Computed values

| Compound | Space group | Functional | Result |
|---|---|---|---|
| orthorhombic Cu1 Sc1 Si1 | Pnma | DFT-r2SCAN | average Bader charge of Sc 1.56 e; average Bader charge of Cu -0.49 e; average Bader charge of Si -1.07 e |
| triclinic C15H16Cl2N2Pd | P-1 | r2SCAN+rVV10 | E_form -0.1 eV per atom |
| orthorhombic Mo1 Ta6 W5 | Immm | DFT-r2SCAN | unscreened plasma frequency 7.31 eV; v_F,rms 6.54 ×10⁵ m/s; figure of merit ρ_0λ 6.94 ×10⁻¹⁶ Ω m²; ω_p,min 7.03 eV; largest intraband plasma frequency 7.83 eV; product of resistivity and electron mean free path along the most favourable axis 6.21 ×10⁻¹⁶ Ω m² |
| Y2Ga3Al3 | R-3m | DFT-r2SCAN | L* 85; redness (a*) 0.00; CIE b* 0.00; metric chroma C*_ab 0.00 |
| orthorhombic Co5 Ni1 | Amm2 | DFT-r2SCAN | partial DOS of Co 3d states at E_F per eV and Co atom 0.70; partial DOS of Ni 3d states at E_F per eV and Ni atom 0.56 |
| triclinic As2 Ba1 Cu2 O8 | P-1 | r2SCAN+U | d_NN(As–O) 1.68 Å; d_NN(Cu–O) 1.89 Å; d_NN(Ba–O) 2.78 Å |
| trigonal Cu1 Ni2 Zn6 | P-3m1 | DFT-r2SCAN | mass density 8.46 g cm⁻³ |
| tetragonal Ba2 Cu2 La1 Nb1 O8 | I4/mcm | DFT-r2SCAN | mean combined spin moment of each Cu atom and the polarization it induces 0.63 μB |
| monoclinic Ba5 Rh2 | C2/c | DFT-r2SCAN | elastic constant C11 25.6 GPa; elastic constant C12 12.3 GPa; elastic constant C13 13.4 GPa; elastic constant C22 32.5 GPa; elastic constant C23 11.9 GPa; elastic constant C33 32.4 GPa |
| orthorhombic Co1 Cu1 Ni2 | Pmmm | DFT-r2SCAN | ε_2^inter(3 eV) 11; ε_2^inter(5 eV) 4.3 |
| C12H12Br2N2Zn | P-1 | r2SCAN with spin–orbit coupling | energy separation of the spin-split valence bands 0.00 meV; spin-splitting parameter α of the valence band 0.00 eV Å; spin-orbit-induced spin splitting in the conduction band 0.00 meV; spin-splitting strength α in the conduction band 0.00 eV Å |
| orthorhombic Cl3 F3 In2 Np1 | Amm2 | DFT-r2SCAN | E_form -2.3 eV per atom |